{"compound": "(-111) facet of monoclinic HfO2 hydroxylated to 2.3 terminal and 2.3 bridging OH sites per nm²", "system": "band of the skeletal bend at Mo bonded to four F and three O (mixed with the Mo-F stretch of F bonded to Hf and Mo; skeletal bend at Hf bonded to two F and six O; one mode per cell) at the reacting site after the step O-MoF5* + H2O → O-MoF4(OH)* + HF (earlier: MoF6 binds at O-H and loses F as HF), simulation cell of 1.3 nm²", "method": "rev-vdW-DF2", "remark": "not checked against measurements; other bonds also changed, which the equation doesn't show; the product may have lower forms; less sure, as it couples to atoms that were held", "infrared intensity per cell for polarization perpendicular to the surface [km/mol]": 0.8}
{"compound": "interstitial oxygen beneath the stepped Ir(211) surface", "system": "O areal density 1.4 nm⁻², energetically preferred site between 2.15 and 4.3 Å deep", "method": "RPBE on rescaled rev-vdW-DF2 geometries", "remark": "the same calculation in rev-vdW-DF2 missed its lab check on pure metals", "E_abs (O reference: H2O(g) − H2(g), exothermic if < 0) [eV]": 4.83, "energy relative to the adsorbed state O* [eV]": 4.77}